DFT results

compound & symmetry & case & theory & remark & result \\
\hline
ZnZrO$_3$ (zinc zirconium oxide) & Pnma, #62 & - & PBEsol & - & calculated energy band gap 3.12 eV \\
MgSn$_2$Sb$_2$ (magnesium tin antimonide) & Cmc2$_1$, #36 & - & r²SCAN & - & cell volume per atom 29.3 Å^3/atom \\
Cu$_2$AlGaO$_4$ (copper aluminum gallium oxide) & P$\bar{3}$m1, #164 & (1,1) superlattice & PET-MAD-S 1.6 (machine-learned potential) & - & incompressibility 175 GPa \\
Cs$_5$NaH$_4$F$_2$ & Cmmm, #65 & - & PBEsol & - & incompressibility 11 GPa \\
TlHSe & P$\bar{1}$, #2 & - & r2SCAN+D3(BJ) & - & heat of formation -0.14 eV/atom \\
ZrInSeS & R3m, #160 & - & PBEsol & - & incompressibility 43 GPa \\
ordered Mg$_{0.5}$Cd$_{0.5}$Te & P$\bar{4}$m2, #115 & - & evGW0@r2SCAN & - & calculated min. direct gap 2.798 eV \\
VPd7 & I4/mmm & +2% uniaxial strain along [110], other dimensions held & PET-OMAD-S (machine-learned potential) & - & wavenumber of the lowest-lying optical phonon at the Brillouin zone centre (negative if imaginary) 102.4 cm-1 \\
ZnV$_2$O$_6$ (zinc vanadium oxide) & Amm2, #38 & - & LDA & - & conduction-band effective mass 1.46 m_0 \\
SiNH$_6$F & R3m, #160 & - & PET-OMAD-S+D3(BJ) (machine-learned potential) & without LO-TO splitting & highest Γ-point phonon frequency 2759 cm-1 \\
Sn$_3$As$_2$SeS$_5$ & P1, #1 & under biaxial strain of +1% in the (010) plane, other dimensions fixed & PBEsol & - & energy difference ΔE with respect to the unstrained lattice 1.283 meV/atom; average in-plane normal stress (+ tensile, − compressive) 0.805 GPa \\
intermetallic HfPdZn$_4$ & P4/mmm, #123 & - & PBEsol & - & calculated energy band gap 0.00 eV \\
BaScZn$_2$Ge$_2$ (barium scandium zinc germanide) & P$\bar{3}$m1, #164 & - & PBEsol & without LO-TO splitting & highest Γ-point phonon frequency 230 cm-1 \\
intermetallic SrRhGa & P4/nmm, #129 & (001) biaxial strain, ε = -0.75% & r²SCAN & - & calculated energy band gap 0.00 eV \\
LuScGa$_4$S$_8$ (lutetium scandium gallium sulfide) & C2/m, #12 & - & TM & doubtful: it includes the strain energy of another functional's geometry & heat of formation -1.06 eV/atom \\
Na$_2$Ag$_2$TiSe$_4$ (sodium silver titanium selenide) & C222, #21 & - & PBEsol & - & cell volume per atom 25.0 Å^3/atom \\